SiO₂(101) (α-cristobalite, 4.9 single silanols/nm²), band of the umbrella of CH3 bonded to Al (one mode per cell) at the reacting site after the step O-SiMe3* + AlMe2(OiPr) → O-AlMe(OiPr)* + SiMe4 (earlier: SiMe3(NMe2) binds at O-H and loses NMe2 as HNMe2), 1.6 nm² supercell by rev-vdW-DF2 (remark: not checked against measurements; the product may have lower forms) → infrared intensity (per cell, field normal to the surface) 14 km/mol
diffusion of the interstitial N along the coincidence interface of Al3Sc(111) with O-terminated α-quartz SiO2(0001), 3:4 coincidence cell, rotation angle 30°, SiO₂ strained by 1.7% and 1.7% by DFT-r2SCAN (remark: this method missed its lab check; an idealized interface; a lower structure may exist) → migration barrier (along [10-1]) 1.68 eV, migration barrier (along [-12-1]) 1.68 eV, migration barrier in the easiest direction minus the bulk's 0.61 eV, migration barrier in the easiest direction minus the bulk's, plus the segregation energy -1.24 eV
(Ca, Ti) co-doped layered hexagonal AlN with 16.7% Ca and 16.7% Ti on the cation sites, layers held flat, on a wurtzite-phase (0001) template at +1% epitaxial strain, single quasirandom Al₃₂Ca₈Ti₈N₄₈ supercell by HSE06 on r2SCAN+rVV10 geometries (remark: this method missed its lab check) → calculated band gap (counting any defect levels) 1.5 eV
C-type (bixbyite) In₂O₃(111) without adsorbates, Cl atom (in BCl2; bonded to B; one of 2 alike) of reacted BCl3 (split into BCl2 (on O) and Cl (on In)), areal coverage of 0.56 per square nanometer by r2SCAN ΔSCF on r2SCAN+rVV10 geometries (remark: not checked against measurements; other products may be lower) → core-level Cl 2p3/2 binding-energy shift (relative to Cl bonded to B in gaseous BCl3) -1.92 eV, initial-state part of the Cl 2p3/2 shift (relative to Cl bonded to B in gaseous BCl3) -0.75 eV, final-state (screening) part of the Cl 2p3/2 shift (relative to Cl bonded to B in gaseous BCl3) -1.17 eV
titanium aluminum carbide (Ti₂AlC) (space group P6₃/mmc, No. 194), Li diffusion via vacancies, substituting for Al, as a complex with a vacant Al site by RPBE on r2SCAN geometries (remark: not checked against measurements; a structure wasn't relaxed in its final electronic state) → solute-vacancy binding energy (positive if they attract) -0.01 eV
Cu (space group Fm-3m, No. 225), cleavage through a sheet of Ga on Cu sites in the (100) plane, gallium sheet concentration 3.92/nm², equivalent to 1 in every 4 primitive planar cells, neutral supercell, split at an interlayer distance of 1.79 Å by DFT-r2SCAN (remark: not checked against measurements) → relaxed work of separation (both faces together) 3.20 J/m²
amorphous Al₂O₃ surface carrying 7.2 × 10¹⁴ OH/cm², band of the Hf-Cl stretch of Cl bonded to Hf (one mode per cell) at the reacting site after the step O-H* + HfCl4 → O-HfCl3* + HCl, 1.1 nm² supercell by rev-vdW-DF2 (remark: not checked against measurements; one small patch, and a learned potential made the glass; other bonds also changed, which the equation doesn't show; the product may have lower forms; less sure, as it couples to atoms that were held) → infrared intensity (per cell, field normal to the surface) 21 km/mol
Mn in place of Ti paired with a vacancy of O at the head-to-tail 90° domain wall on (101) in tetragonal PbTiO3, q = 0, defect at (0.5, 0.5, 0.5)/(0.5, 0.5, 0) of the non-polar parent cell, 89 Å² of wall plane per defect by r2SCAN on r2SCAN+rVV10 geometries (remark: not checked against measurements; a lower bound) → highest overall climb for the wall to pass the defect (easier direction) 0.375 eV, highest overall climb for the wall to pass the defect (harder direction) 0.408 eV, barrier for the same area of wall without the defect 0.047 eV
polar orthorhombic Hf₀.₅Zr₀.₅O₂ (Pca2₁) with N on 3.12% of anion sites, charge-compensated by vacancies on 1.56% of O sites, (111) film, -2% epitaxial strain, one Hf₁₆Zr₁₆O₆₁N₂ SQS supercell by r2SCAN+rVV10 → volume per cation site 32.92 Å³, mean polar displacement of the anions from their fluorite sites 0.280 Å, mean in-plane stress (positive if tensile) -7.8 GPa
Ru(hfac)2(CO)2 adsorbed on Ru(0001) precovered with 12.6 Si per nm², 1.59 nm² cell, hfac: hexafluoroacetylacetonate by optB88-vdW//rev-vdW-DF2 (remark: the same calculation in rev-vdW-DF2 missed its lab check on clean surfaces; an adsorbed state may be short-lived; the layer has a lower arrangement that the search missed; the search may have missed a lower arrangement of the layer; the clean surface was searched harder than the layer) → change in adsorption energy from the clean surface (positive if weaker) 2.01 eV
diamond cubic Si, In substitutional next to a Te substitutional, charge 0, spin 1/2, about C3v symmetry, nucleus: Si with 4 Si at 2.35 to 2.36 Å, 5.75 Å from the atom with the most spin, mean of 3 alike by PBEsol on HSE06 geometries (remark: the cell is far too small for this state; the isotropic part lacks core polarization) → isotropic ²⁹Si hyperfine coupling a -24.1 MHz, axial ²⁹Si hyperfine coupling b (A∥ = a + 2b) -0.19 MHz
H₃PO₄-induced splitting of MoO₂(OH)-OMoO₂OH (MoO₃ model cluster) at its Mo–O bond under aqueous conditions, 4 additional explicit water molecules, 1 M etchant, pathway in which the metal first binds the incoming group by ωB97M-V/SMD//B3LYP-D4 (remark: this method missed its lab check; includes the metal's uptake of water; the metal may hold too few waters; forms with a further bridge, which can be much lower, were left out) → Gibbs energy of the reactant complex relative to the separated reactants (25 °C) 4.6 kJ/mol, Gibbs energy of the first transition state relative to the separated reactants (Mo-O forms, 25 °C) 10.3 kJ/mol, Gibbs energy of the first intermediate relative to the separated reactants (with the bond whole and a new group other than water on the metal, 25 °C) -19.7 kJ/mol, Gibbs energy of the second transition state relative to the separated reactants (H transfer, 25 °C) 9.9 kJ/mol, Gibbs energy of the second intermediate relative to the separated reactants (with the bond whole and a new group other than water on the metal, 25 °C) -0.4 kJ/mol, Gibbs energy of the third transition state relative to the separated reactants (Mo-O breaks, 25 °C) 25.3 kJ/mol
an O vacancy with added H near the interface of Hf0.5Zr0.5O2/SiO2 on Si(001), 0.1 Å into the amorphous Hf0.5Zr0.5O2 from interface 2, the first interface of SiO2 with Hf0.5Zr0.5O2 by DFT-HSE06 (remark: one site in one model) → net spin moment (charge state +1) 0.00 μB, length of the H atom's shortest bond, to Zr (charge state +1) 2.055 Å, intrinsic atomic orbital (IAO) charge of the H atom (charge state +1) -0.31 e
Ge(100)-(2×1) with coadsorbed SH and H (one pair per dimer, all SH along one edge of the dimer row), band of the bend of SH bonded to Ge (mixed with the rock of CH3 bonded to Si; one mode per cell) at the reacting site after the step S-H* + SiMe3(NMe2) → S-SiMe3* + HNMe2, 1.3 nm² supercell by r2SCAN+rVV10 (remark: the product may have lower forms) → share of the named motion in the band 53 %
zincblende ZnSe (space group F-43m, No. 216), Cl-on-Se substitution next to an In-on-Zn substitution, net charge 0 e by DFT-r2SCAN (remark: such values missed their lab check, which had only other elements) → initial-state Se 3d binding-energy shift from the perfect crystal (mean over 2 atoms 4.2 Å from the defect's centre) 0.00 eV, initial-state Se 3d binding-energy shift from the perfect crystal (mean over 2 atoms 4.5 Å from the defect's centre) -0.01 eV, initial-state Zn 2p binding-energy shift from the perfect crystal (mean over 2 atoms 4.6 Å from the defect's centre) 0.00 eV, initial-state Zn 2p binding-energy shift from the perfect crystal (one atom 4.8 Å from the defect's centre) 0.04 eV, initial-state Zn 2p binding-energy shift from the perfect crystal (one atom 5.1 Å from the defect's centre) 0.02 eV
fluorinated hexagonal (wurtzite) ZnO(10-10) with a surface F density of 11.9 nm⁻², surface F atom (bonded to Zn, and to Hf of the adsorbate; 0.3 Å below the adsorbate-free surface's top heavy atom) beside intact adsorbed HfCl4, areal coverage of 0.75 per square nanometer by r2SCAN on r2SCAN+rVV10 geometries (remark: the surface is metastable, as it has a lower form; at best metastable, as a reacted form is lower; a bond of the surface opens) → Bader charge of F (ground state) -0.76 e, Bader charge of F (with the core hole, counting its charge) -0.04 e
gaseous CuF(vtms), name: fluoro(vinyltrimethylsilane)copper by binary-encounter-Bethe (BEB) theory on G0W0 levels//ωB97X-D3(BJ) (remark: not checked against measurements) → peak total electron-impact ionization cross section 21.4 Å², electron energy at the peak of the ionization cross section 87 eV
amorphous In-Ga oxide (In:Ga = 1:2), O atom (bonded to 1 In and 3 Ga; 2.70 Å from the defect) at an O vacancy holding one H (charge -1; as H on metal; the missing O was bonded to 3 Ga; nearest metals Ga at 1.9 Å, Ga at 2.2 Å, Ga at 2.5 Å, Ga at 2.5 Å and Ga at 2.9 Å) by HSE06 on r2SCAN geometries (remark: such values missed their lab check; a learned potential made the glass; metals trap two of the electrons, and in HSE06 such forms are almost never as stable as charge +1; includes a lasting rearrangement of the glass) → quadrupole coupling C_Q of ¹⁷O 3.75 MHz
InAs (space group F-43m), in tension along [221], other stresses relaxed by DFT-r2SCAN (remark: not checked against measurements) → engineering tensile strain at the peak stress 20 %
luzonite Ga₀.₇₅Al₀.₂₅As (space group P-43m, No. 215), Ni-on-Al substitution, atomically ordered alloy by r2SCAN with HSE06 band edges (remark: less sure for a partly filled d or f shell; this method missed its lab check) → transition level above valence band (0/-1) 0.59 eV, transition level below conduction band (0/-1) 1.08 eV
a-InGaZnO (In:Ga:Zn = 2:3:1), Ga atom (bonded to 4 O; 3.77 Å from the defect) at interstitial H (charge -1; as H on metal; nearest metals Ga at 1.7 Å, In at 2.2 Å, Ga at 2.8 Å, Zn at 2.9 Å and In at 3.0 Å) by DFT-r2SCAN (remark: such values missed their lab check; a learned potential made the glass; usually not the lowest form at this charge; includes a lasting rearrangement of the glass) → quadrupole coupling C_Q of ⁷¹Ga 17.7 MHz, field-gradient asymmetry η 0.29
the transition state for diffusion of C into the Mo(111) surface, 1.9 C atoms/nm², between its most stable site on the surface and that up to 2.15 Å deep by rev-vdW-DF2 → largest displacement of a host atom 0.55 Å, strain energy of the host lattice 1.95 eV
amorphous In-Ga-Zn oxide (In:Ga:Zn = 5:1:3), O atom (bonded to 2 In and 2 Zn; 1.72 Å from the defect) at interstitial H (charge -1; as a hydroxyl; nearest metals In at 2.3 Å, Zn at 2.5 Å, In at 2.5 Å, In at 2.7 Å and Zn at 3.0 Å) by DFT-r2SCAN (remark: such values missed their lab check; a learned potential made the glass; metals trap two of the electrons, and in HSE06 such forms are almost never as stable as charge +1; includes a lasting rearrangement of the glass) → quadrupole coupling C_Q of ¹⁷O 2.93 MHz, field-gradient asymmetry η 0.30
SiCl₂I* → SiClI* + Cl* on Si/Ti-terminated Ti₅Si₃(0001) by harmonic transition-state theory on optB88-vdW//rev-vdW-DF2 (remark: the same calculation in rev-vdW-DF2 missed its lab check on barriers; the program warned about an electronic state; the barrier may be too low, as DFT didn't follow the whole path) → log10 of the forward rate constant in s⁻¹ (200 °C) 7.1, log10 of the forward rate constant in s⁻¹ (300 °C) 8.2, log10 of the forward rate constant in s⁻¹ (400 °C) 8.9, log10 of the backward rate constant in s⁻¹ (300 °C, per site at unit coverages) -4.6